harmonic transition-state theory on rev-vdW-DF2 run on the reaction Mo(OH)Cl4* → MoCl4* + OH* on Si-terminated tetragonal MoSi2(112) (remark: this method missed its lab check on barriers; no saddle was found on the path; further bonds break past the saddle) finished: log₁₀(k_−1/s⁻¹), reverse step, per site with θ = 1 for each reacting adsorbate, T = 300 °C = 9.7